[transition-state theory on optB88-vdW//r2SCAN+rVV10] bare Ru(0001), reaction MoO2Cl2 → MoO2Cl* + Cl* at a full inhibitor layer of aniline (bound by aniline → C6H6N* + ½ H2; 1.9 per nm²), 1.57 nm² cell, gas at 10 Pa (remark: not checked against measurements; an upper limit; with estimated vibrations): log10 of the reaction probability per surface collision at 400 °C = 0.0
[DFT-r2SCAN] a-InGaZnO₄, In atom (neighbours O at 2.10, 2.14, 2.19, 2.21 and 2.25 Å; nearest metal In at 3.23 Å; 4.96 Å from the defect) at an O vacancy (charge +1; the missing O was bonded to 1 In, 1 Ga and 2 Zn; nearest metals Ga at 1.9 Å, Zn at 2.2 Å, Zn at 2.3 Å, In at 2.5 Å and Zn at 3.3 Å) (remark: not checked against measurements; a learned potential made the glass; it may ionize in a larger cell; this method's Ga and In couplings were 30 to 70% too small in two measured radicals; the isotropic part lacks core polarization; this form is never the stable one in HSE06): ¹¹⁵In isotropic hyperfine coupling constant = 261 MHz, smallest-magnitude principal value of the ¹¹⁵In hyperfine tensor = 258 MHz, principal ¹¹⁵In hyperfine coupling constant of intermediate magnitude = 259 MHz, principal ¹¹⁵In hyperfine coupling constant of greatest magnitude = 267 MHz
[HSE06 + Boltzmann transport with a constant mean free path] NaTl (Cmcm), r2SCAN-optimized geometry, lattice parameters a > b > c (remark: not checked against measurements): three-axis average of the transverse orbital MR at a field-mean free path product of 100 T nm = 4.6 %, three-axis average of the transverse orbital MR at a field-mean free path product of 1000 T nm = 88 %, longitudinal orbital magnetoresistance Δρ/ρ at Bℓ = 100 T nm, averaged over three axes = 2.0 %, longitudinal orbital magnetoresistance Δρ/ρ at Bℓ = 1000 T nm, averaged over three axes = 25 %
[r2SCAN with spin–orbit coupling + Boltzmann transport with a constant mean free path] half-Heusler MgAuSn (F-43m), r2SCAN structure (remark: the same calculation in r2SCAN missed its lab check): ordinary RH at 295 K (low-field limit, negative if electron-like) = 2.57 ×10⁻¹⁰ m³/C
[transition-state theory on rev-vdW-DF2//r2SCAN+rVV10] amorphous Si₃N₄ with 4.3 NH₂ and 4.3 NH per 100 Å² of surface, reaction N-H* + MoO2Cl2 → N-MoO2Cl* + HCl at a full inhibitor layer of pivalic acid (bound by tBuCOOH + NH2* → C5H9O2* + NH3; 3.4 per nm²), less one molecule per cell,, cell footprint 1.16 nm², gas pressure set to 10 Pa (remark: not checked against measurements; its edge-sharing tetrahedra may be unusually reactive; one patch of a glass that a learned potential made; the slab has a lower form; with estimated vibrations): Arrhenius activation energy for reaction from the adsorbed state (400 °C) = 1.38 eV, decadic logarithm of the rate coefficient in s⁻¹ for reaction out of the adsorbed state at 400 °C = 2.9, lg(k_rev/s⁻¹), T = 400 °C = 11.4, log10 of the reaction probability per surface collision at 400 °C = -10.0
[DFT-r2SCAN] diamond cubic Si (Fd-3m), defect pair of O in an interstitial position and substitutional Sb, charge +1, C1 but nearly Cs symmetry, atom: the defect's O, with 2 Si as neighbours: ωE (stiffest axis, all other atoms clamped) = 1049 cm-1, Einstein-oscillator wavenumber ν̃_E for one atom vibrating along its second-stiffest axis in an otherwise rigid lattice = 152 cm-1, ν̃_E (softest axis, all other atoms fixed) = 122 cm-1
[HISS] N on Si's site near the interface of Al2O3 on Si(001), 3.5 Å deep in Si, interface 1, top Al₂O₃/Si(001) interface (remark: one site in one model; includes a wider rearrangement of the stack; the same calculation in HSE06 missed its lab check): (+1/0) charge transition level above the Si VBM = 0.67 eV
[rev-vdW-DF2] atomic H coadsorbed with Cp on Rh(211) (Cp preadsorbed at 2.2 per nm²), A = 1.78 nm² (remark: this method missed its lab check on clean surfaces; the clean surface's cell may differ in width): E_ads − E_ads(clean surface), positive if weaker = 0.07 eV
[rev-vdW-DF2] α-cristobalite SiO2(101) with 4.9 single silanols per nm², band of the rock of CH3 bonded to N (the 2nd highest in wavenumber of 3 such; one mode per cell) at the reacting site after the step O-Hf(C5H5)(NMe2)2* → O-HfH(C5H5)(NMe2)* + MeN=CH2 (earlier: HfCp(NMe2)3 binds at O-H and loses NMe2 as HNMe2), 1.6 nm² cell (remark: not checked against measurements; the product may have lower forms): out-of-plane IR intensity per cell = 0.0 km/mol
[r2SCAN+rVV10 + harmonic transition-state theory on rescaled rev-vdW-DF2 geometries and vibrations] inward diffusion of C at the Mo(110) surface, 1.8 C atoms/nm², from its most stable site on the surface to that up to 2.15 Å deep: log₁₀[k(200 °C)/s⁻¹] = -6.4, log₁₀[k(300 °C)/s⁻¹] = -3.1, log₁₀[k(400 °C)/s⁻¹] = -0.7
[DFT-r2SCAN] hydrogen interstitial defect in a-In-Zn-O, In/Zn = 1/5, charge -1, hydroxyl O bonded to Zn at 1.98, 2.02 and 2.34 Å, next O at 1.6 Å from H (remark: a learned potential made the glass; this method's wavenumbers just missed their lab check): O-H stretching mode frequency (harmonic) = 2952 cm-1, oxygen–hydrogen bond length = 1.002 angstrom, q_Bader(H) = 0.62 e
[CCSD(T)//ωB97X-D3(BJ)] dissociative electron attachment to gas-phase Pb(OH)₃ forming OH⁻ and Pb(OH)₂ (remark: not checked against measurements): thermochemical onset at 0 K = -0.94 eV